Computed values

GGA-PBE predicts that BiSb3SeTe5 (space group Cm) (remark: without LO-TO splitting) has a top zone-centre optical mode of 164 1/cm.